{"formula": "4H-SiC", "sg": "P63mc", "case": "Al on C's site, on the hexagonal site of C, net spin 2 μB at charge +1 and 1 μB at charge 0", "xc": "DFT (r2SCAN)", "remark": "the same atoms are lower as another defect; the spin is unsure; such values missed their lab check", "FWHM at 0 K of the luminescence from electron capture by a centre of charge +1 [eV]": 0.37, "spectral width of the emission at T = 0 K (h⁺ capture, initial q = 0) [eV]": 0.37}
{"formula": "monoclinic HfO2", "case": "vacancy-vacancy pair (Vac_O–Vac_O), at O sites with 4 Hf neighbors (average 2.20 Å) and 3 Hf neighbors (average 2.08 Å), spin moment 0 μB in the +2 charge state and 1 μB in the +1 charge state, with the +2 charge state in a metastable structure", "xc": "DD-r2SCAN", "remark": "the pair isn't bound at some charges; such values missed their lab check", "FWHM at 0 K of the luminescence from electron capture by a centre of charge +2 [eV]": 0.45}